First-principles data

Formula; System; Method; Remark; Core-level Si 2p binding-energy shift (relative to the mean line inside the Si without the defect) [eV]; Initial-state part of the Si 2p shift (relative to the mean line inside the Si without the defect) [eV]; Final-state (screening) part of the Si 2p shift (relative to the mean line inside the Si without the defect) [eV]
Si(111) with an overlayer of SiO2; "Si atom (bonded to 1 H at 1.70 Å and 4 Si at 2.33 to 2.53 Å; bonded to the added H; 7.9 Å into the Si from the interface) at interstitial H (charge -1; 8.5 Å into the Si from the interface) in a stack"; PBEsol ΔSCF on HSE06 geometries; "atoms' shifts narrowly missed their lab check; one small model of the interface; the frozen core made Si's shifts 12% too large in test molecules"; -0.47; -0.49; 0.02